Calculated properties

PbSnTi2O6 (P4/mmm) / PBEsol / lowest zone-centre optic mode frequency (negative when imaginary): -172.1 cm^-1
R8 Si / PET-OMAD-S (machine-learned potential) / lowest zone-centre optic mode frequency (negative when imaginary): 115.8 cm^-1
rhombohedral AgAlTe₂ (R3̄m, no. 166) / PBE / lowest zone-centre optic mode frequency (negative when imaginary): 48.92 cm^-1
tetragonal NaSn₂ (I4/mmm, no. 139), keeping the NaIn₂ lattice / PW91 / lowest zone-centre optic mode frequency (negative when imaginary): 27.17 cm^-1
rutile SnO2 (P42/mnm), +1.6% biaxial strain in the (001) plane, other dimensions held / PBEsol / lowest zone-centre optic mode frequency (negative when imaginary): 123.3 cm^-1
trigonal GaAlCO (P3m1, no. 156), uniaxial [0001] strain of +3.6% / revPBE / lowest zone-centre optic mode frequency (negative when imaginary): 141.8 cm^-1
TaNb4N5 (P-6m2) / PET-OMat-S (machine-learned potential) / lowest zone-centre optic mode frequency (negative when imaginary): 94.74 cm^-1
tetragonal LaVO₂S (P4/mmm, no. 123) / PET-OMat-S (machine-learned potential) / lowest zone-centre optic mode frequency (negative when imaginary): -190.1 cm^-1
Ge2SiC (P-6m2), at 1 GPa / LDA / lowest zone-centre optic mode frequency (negative when imaginary): -214.0 cm^-1
2H-ZnS / PBE / lowest zone-centre optic mode frequency (negative when imaginary): 67.53 cm^-1 / average electronic part of the relative permittivity: 5.847 [measured: ZnS (ZnS type): electronic permittivity 5.07]
tetragonal BaAl₂HfO₆ (P4/mmm, no. 123) / PET-MAD-S 1.6 (machine-learned potential) / lowest zone-centre optic mode frequency (negative when imaginary): -230.4 cm^-1
CdHgSSe (P3m1) / PET-OMat-S (machine-learned potential) / lowest zone-centre optic mode frequency (negative when imaginary): 28.43 cm^-1